Computed values

compound, method, areal energy density of the interface [J m⁻²]
ScPd2Ga/AlP(001) metal-semiconductor junction, r2SCAN, 0.32
ScAs/AlGaSb2(110) metal-semiconductor junction, r2SCAN, 1.05
Zr2Cu/N-terminated diamond(001) metal-semiconductor junction, r2SCAN, 1.28
AuAl2/ZnTe(001) metal-semiconductor junction, r2SCAN, 0.82
NbPtSi/SiGe(110) metal-semiconductor junction, r2SCAN, 1.17
"Er5Si3/Si(001) metal-semiconductor junction, with interfacial C", r2SCAN, 0.54
CuS2/ZnO(0001) metal-semiconductor junction, r2SCAN, 0.84
HfGe/CdTe(001) metal-semiconductor junction, r2SCAN, 0.56
VPd3/β-Ga2O3(001) metal-semiconductor junction, r2SCAN, 1.23
CuAl2/β-Ga2O3(010) metal-semiconductor junction, r2SCAN, -1.53
VAu2 on O-terminated diamond(001), r2SCAN, -2.52
ZrGe/6H-SiC(000-1) metal-semiconductor junction, r2SCAN, 1.85
Na on 4H-SiC(0001), r2SCAN, 1.96
LaPd3/Si(110) metal-semiconductor junction, r2SCAN, -0.47
YC2/AlGaN2(10-10) metal-semiconductor junction, r2SCAN, 0.92
ZrAs/Ge(111) metal-semiconductor junction, r2SCAN, 0.61